## α-alane (AlH3), at 10 GPa
PBEsol on HSE06 bands+SOC results
orientation-averaged electron mobility at room temperature: 436.5 cm2/V·s
μ_n (⊥ c, T = 300 K): 235.3 cm2/V·s
300 K electron mobility along the crystallographic c-axis: 839.0 cm2/V·s
hole mobility μ_h at room temperature (averaged over directions): 132.4 cm2/V·s
basal-plane μ_p at room temperature: 135.1 cm2/V·s
c-axis μ_p at room temperature: 127.2 cm2/V·s

## SiC (Imm2, No. 44)
PBEsol on HSE06 bands+SOC results
orientation-averaged electron mobility at room temperature: 1683 cm2/V·s
hole mobility μ_h at room temperature (averaged over directions): 746.8 cm2/V·s
observed: SiC (4H, P63mc): electron mobility 1000 cm²/(V s) (298 K, undoped), hole mobility 115 cm²/(V s) (298 K, undoped)

## half-Heusler HfPtGe (F-43m, No. 216)
PBEsol on HSE06 bands+SOC results
orientation-averaged electron mobility at room temperature: 67.03 cm2/V·s
μ_n (∥ stress, 300 K): 67.03 cm2/V·s
electron mobility μ_e at room temperature averaged over directions normal to the stress axis: 67.03 cm2/V·s
hole mobility μ_h at room temperature (averaged over directions): 194.2 cm2/V·s
μ_h along the stress axis at room temperature: 194.2 cm2/V·s
average μ_h normal to the stress axis at room temperature: 194.2 cm2/V·s

## ordered Ge0.5Si0.5C (P-6m2, No. 187), sheared by +1.5% between the [11-20] and [0001] axes
PBEsol on HSE06 bands+SOC results
orientation-averaged electron mobility at room temperature: 158.2 cm2/V·s
hole mobility μ_h at room temperature (averaged over directions): 49.80 cm2/V·s

## BeZnS2 (P3m1, No. 156)
PBEsol on HSE06 bands+SOC results
orientation-averaged electron mobility at room temperature: 77.39 cm2/V·s
μ_n (⊥ c, T = 300 K): 81.57 cm2/V·s
300 K electron mobility along the crystallographic c-axis: 69.04 cm2/V·s
μ_n (∥ stress, 300 K): 69.04 cm2/V·s
electron mobility μ_e at room temperature averaged over directions normal to the stress axis: 81.57 cm2/V·s
hole mobility μ_h at room temperature (averaged over directions): 52.63 cm2/V·s

## GaAlPSb (Pmm2, No. 25), [010] axis strained uniaxially by -1.2%
PBEsol on HSE06 bands+SOC results
orientation-averaged electron mobility at room temperature: 1499 cm2/V·s
μ_n (∥ stress, 300 K): 960.9 cm2/V·s
electron mobility μ_e at room temperature averaged over directions normal to the stress axis: 1768 cm2/V·s
hole mobility μ_h at room temperature (averaged over directions): 820.6 cm2/V·s
μ_h along the stress axis at room temperature: 1259 cm2/V·s

## wurtzite ZnS (P63mc)
PBEsol on HSE06 bands+SOC results
orientation-averaged electron mobility at room temperature: 457.8 cm2/V·s
μ_n (⊥ c, T = 300 K): 449.7 cm2/V·s
300 K electron mobility along the crystallographic c-axis: 474.1 cm2/V·s
electron mobility μ_n (avg. in strained plane, T = 300 K): 461.9 cm2/V·s
electron mobility perpendicular to the strained plane at room temperature: 449.7 cm2/V·s
hole mobility μ_h at room temperature (averaged over directions): 40.73 cm2/V·s
observed: ZnS (cubic, F-43m): electron mobility 165 cm²/(V s) (300 K); ZnS (phase not stated): hole mobility 10 cm²/(V s) (single crystal, 300 K); ZnS (wurtzite, P63mc): electron mobility 165 cm²/(V s) (along c, drift mobility); ZnS (α, wurtzite, P63mc): electron mobility 165 cm²/(V s) (in the basal plane)

## YAlN2 (P3m1, No. 156)
PBEsol on HSE06 bands+SOC results
orientation-averaged electron mobility at room temperature: 355.2 cm2/V·s
μ_n (⊥ c, T = 300 K): 397.1 cm2/V·s
300 K electron mobility along the crystallographic c-axis: 271.3 cm2/V·s